{"formula": "surface reaction CH3N(CH)CH2* + O* ⟶ CH3N(C)CH2* + OH* on the Mo(110) slab", "xc": "RPBE//rev-vdW-DF2", "activation barrier with respect to the separately adsorbed reactants [eV]": 1.18}
{"formula": "surface reaction RuO3(OH)* + H* ⟶ RuO3* + H2O* on the Ru(0001) slab", "xc": "RPBE//rev-vdW-DF2", "remark": "a lower path, on which other bonds change too, may exist", "activation barrier with respect to the separately adsorbed reactants [eV]": 1.24}
{"formula": "the reaction Si2H6* + Cl* → SiH3SiH2* + HCl* on Rh(111) precovered with 4.0 Cl per nm²", "case": "1.01 nm² cell", "xc": "RPBE//rev-vdW-DF2", "remark": "it may split as it lands; the path may rise further; only an estimate, as no saddle converged; further bonds break past the saddle; the top lies below the separated reactants or products", "activation barrier with respect to the separately adsorbed reactants [eV]": -0.01}